formula, space group, system, theory, result
tetragonal Zn2TeS, #115, -, "a thermal average over PBEsol's bands (fitted to HSE06's, with spin-orbit coupling)", conduction-band conductivity mass m*σ based on HSE06 band energies 0.199 m0
monoclinic Ti6C3O2(131) surface, #12, -, r2SCAN, WF 3.15 eV
monoclinic Cu2ZnSiTe2S2, #5, temperature: 300, "Boltzmann equation in PET-MAD, on a structure that the potential relaxed and DFT didn't", "ratio of coherences' conductivity κC to total lattice thermal conductivity at 300 K (Boltzmann equation, machine-learned force field) 1.35 %; four-phonon scattering fraction for heat-carrying phonons at 300 K (BTE, MLIP) 11.4 %; thermal-conductivity-weighted median phonon mean free path at 300 K from the BTE with a machine-learning interatomic potential 112.1 nm; κL along a at 300 K (MLIP, BTE) 5.78 W/(m·K); MLIP-BTE κl ∥ b at 300 K 5.39 W/(m·K); κL,c(300 K) from MLIP + phonon BTE 5.44 W/(m·K)"
Cu2HgSnTeS3, Cm, -, HSE06, volume 23.6 A^3/atom